Calculated properties

| crystal | symmetry | case | functional | remark | result |
|---|---|---|---|---|---|
| Mn2OSe | I-42d | - | PET-OMat-S (machine-learned potential) | not the ground state | G_VRH 14.92 GPa; Hill-averaged Young's modulus 41.82 GPa; elastic stiffness constant C11 87.09 GPa; elastic stiffness constant C12 65.91 GPa; elastic stiffness constant C13 67.41 GPa; elastic stiffness constant C33 70.43 GPa |
| ordered In0.4Al0.6N | I-4m2 | on the lattice of In2Ga3N5 | HSE06 | - | lowest zone-centre optic mode frequency (negative when imaginary) 96.77 cm-1 |
| ordered Mg0.5Zn0.5I | P63/mmc | - | vdW-DF3-opt2 | without LO-TO splitting | top zone-centre optical mode 285 cm-1 |
| Al4Se3O2 | C2/m | - | r2SCAN | - | density 4.257 g/cm3; average distance from each atom to its closest neighbor 2.083 Å; cell parameter a 11.98 Å; cell parameter along the b axis 3.482 Å; lattice parameter c 8.690 Å; cell angle beta (conventional cell) 125.8 ° |